Computed values

formula & space group & theory & result \\
\hline
AgLaSn & P4/nmm & PBEsol & (ρλ)_c 58.60 10⁻¹⁶ Ω m² \\
SrAg$_{2}$Te$_{2}$ & P$\bar{3}$m1 & r2SCAN & average volume per atom 29.5 A^3/atom \\